| Crystal | Symmetry | Theory | Energy released on reaction with solid magnesium [eV per Mg atom] | Weight gain in the first step of magnesium uptake [%] |
|---|---|---|---|---|
| MgZr3N (magnesium zirconium nitride) | Cmcm, no. 63 | r2SCAN meta-GGA | 0.00 | 0.0 |